Compound; Space group; System; Functional; Remark; Defect formation energy [eV]
Ge5 Si2; P-1; neutral O_i center, Ge-rich environment, 28 atoms per supercell; MACE-MPA-0 (machine-learned potential); -; -2.1
Ge5 Si5 Sn4; P1; neutral Li_i center, 28-atom supercell, referenced to the pure elements; DFT-r2SCAN; doubtful: it includes the strain energy of another functional's geometry; 0.3
As4 Ta5; I4/m; neutral V_Ta center (12-fold site), As-rich environment, 27 atoms per supercell; DFT-PBE; doubtful: it includes the strain energy of another functional's geometry; 1.8
CdZn2S3; R3; neutral Cd vacancy (site 1 of 2), 24-atom cell, from the pure elements; DFT-PBE; -; 3.8
Al4PAs3; Pmm2; neutral P vacancy, 32-atom cell, from the pure elements; DFT-r2SCAN; doubtful: it includes the strain energy of another functional's geometry; 5.0
NaReO4; C2/c; neutral Na vacancy, 24-atom cell, from the pure elements; DFT-r2SCAN; -; 6.3
Al2 S1 Se1; R3m; neutral V_S center, 28-atom supercell, referenced to the pure elements; PET-MAD-S 1.6+D3(BJ) (machine-learned potential); -; 4.3
Cd6 Se5 Te1; P1; neutral V_Se center (site 5 of 5), 24-atom supercell, referenced to the pure elements; DFT-PBE; doubtful: it includes the strain energy of another functional's geometry; 2.6
Ge3 Si7; P1; neutral V_Si center (site 2 of 7), Ge-rich environment, 30 atoms per supercell; DFT-PBEsol; doubtful: it includes the strain energy of another functional's geometry; 3.4
Li1 Mg7; P-6m2; neutral V_Mg center (site 2 of 3), +0.5% biaxial (0001) strain, 48-atom supercell, Li-rich conditions; PBE+D3(BJ); doubtful: it includes the strain energy of another functional's geometry; 1.1
Al2 Ru1; I4/mmm; neutral Al_Ru center, Ru-rich environment, 27 atoms per supercell; DFT-PBE; -; 3.5
CuPt-ordered InAlP2; -; neutral V_P center (next to 1 Al and 3 In), 28-atom supercell, referenced to the pure elements; MACE-MPA-0 (machine-learned potential); -; 1.9
Fe1 Ga3; P4_2/mnm; neutral V_Fe center, Ga-rich environment, 32 atoms per supercell; revPBE; doubtful: it includes the strain energy of another functional's geometry; 1.0
Pt1 S1 Se1; -; neutral S_Pt center in a sheet, 36-atom supercell, referenced to the pure elements; DFT-PBE; doubtful: it includes the strain energy of another functional's geometry; 1.8
MgPb3I8; P2/m; neutral Pb vacancy (site 2 of 2), 24-atom cell, from the pure elements; PBE+D3; -; 3.5
S1 Se1 W1; P-6m2; neutral Se_S center, 24-atom supercell, referenced to the pure elements; PET-MAD-S 1.6+D3(BJ) (machine-learned potential); -; 0.5